DFT results

Within r2SCAN, an In atom (bonded to 5 O and 1 H; to 5 O without the defect; 1.79 Å from the defect) at interstitial H (charge -1; as H on metal; nearest metals In at 1.8 Å, In at 1.8 Å, Ga at 2.7 Å, Ga at 3.1 Å and In at 3.2 Å) in non-crystalline InGaZnO4 (remark: not checked against measurements; a learned potential made the glass; usually not the lowest form at this charge; without the cell's charged background, about 0.2 eV higher per unit of positive charge; with the core hole its sign may differ) is found to have an initial-state In 1s core-level shift (CLS) from the mean In binding energy in the defect-free film of -0.25 eV and an initial-state chemical shift of the In 1s XPS binding energy from the same atom's defect-free value of -0.35 eV.